Ca2C3 in Pnnm
functional: MACE-MPA-0+D3(BJ) (machine-learned potential)
formation energy: -0.12 eV atom⁻¹

Ag4Cu4BiSb3 in P-43m
functional: r²SCAN+rVV10
remark: doubtful: it includes the strain energy of another functional's geometry
formation energy: 0.08 eV atom⁻¹

HfV3Ru4 in P4/mmm
functional: PBEsol
formation energy: -0.29 eV atom⁻¹

AlW2C2 in Immm
functional: r2SCAN
formation energy: 0.13 eV atom⁻¹